Calculated properties

Formula; Space group; Case; Functional; DOS within ~0.4 eV of EF [states/eV per atom]
Cu1 Sr1; Pnma, #62; neutral Cu vacancy (site 2 of 2), supercell of 32 atoms; BEEF-vdW; 0.583
As1 Ni2; Fm-3m, #225; Ga replacing As, Ga doping level: 25%; DFT-LDA; 0.678
Al6 Au3 Sr2; P31m, #157; La replacing Sr, 1 out of 6; r²SCAN; 0.393
N4 Y3 Zr2; P-3m1, #164; Nb replacing Zr, 1 out of 8; HSE; 0.285
Ge1 La2 Zn1; Fm-3m, #225; neutral interstitial H, supercell of 32 atoms; HSE; 0.493
Hf5 N6 Ti1; P2/m, #10; -; r²SCAN+SOC; 0.324
TaNb4VC3; P3m1; N substituting for C (next to 3 Nb and 3 V), 1 in 12; r²SCAN; 0.404
Ir1 Nb4 Pd3 Si4; Pm, #6; Ta replacing Nb (site 3 of 4), 1 out of 8; r²SCAN+SOC; 0.489